{"compound": "TiMo2Hf2O10", "space_group": "No. 160", "method": "CHGNet 0.3.0 (machine-learned potential)", "remark": "without LO-TO splitting", "ω_max(Γ) [cm-1]": 596}
{"compound": "TiZr2S6", "space_group": "No. 162", "method": "LDA", "remark": "without LO-TO splitting", "ω_max(Γ) [cm-1]": 345}
{"compound": "C7H10N2O2", "space_group": "P-1", "method": "rVV10", "remark": "without LO-TO splitting", "ω_max(Γ) [cm-1]": 3180}
{"compound": "WTiNb2O8", "space_group": "Cm", "method": "PET-OMat-S (machine-learned potential)", "remark": "without LO-TO splitting", "ω_max(Γ) [cm-1]": 815}
{"compound": "Sn5AgSb4", "space_group": "No. 139", "method": "PET-OMat-S (machine-learned potential)", "remark": "without LO-TO splitting", "ω_max(Γ) [cm-1]": 128}
{"compound": "Zr2CrWN4", "space_group": "C2/m", "method": "SevenNet-l3i5 (machine-learned potential)", "remark": "without LO-TO splitting", "ω_max(Γ) [cm-1]": 456}
{"compound": "C6H4ClNO2", "space_group": "No. 1", "method": "HSE06+D3(BJ)", "remark": "without LO-TO splitting", "ω_max(Γ) [cm-1]": 3249}
{"compound": "Cu2Mg2Ba3As4", "space_group": "No. 164", "method": "SevenNet-l3i5+D3(BJ) (machine-learned potential)", "remark": "without LO-TO splitting", "ω_max(Γ) [cm-1]": 231}
{"compound": "MgB2S4", "space_group": "No. 87", "method": "SevenNet-l3i5 (machine-learned potential)", "remark": "without LO-TO splitting", "ω_max(Γ) [cm-1]": 700}
{"compound": "CuCo3Mo3", "space_group": "No. 160", "method": "SevenNet-0 (machine-learned potential)", "remark": "without LO-TO splitting", "ω_max(Γ) [cm-1]": 257}
{"compound": "Sc2PBi", "space_group": "No. 194", "method": "PBEsol", "remark": "without LO-TO splitting", "ω_max(Γ) [cm-1]": 339}
{"compound": "ordered Ga2.5Al0.5N2As", "space_group": "No. 8", "method": "PET-OMat-S (machine-learned potential)", "remark": "without LO-TO splitting", "ω_max(Γ) [cm-1]": 629}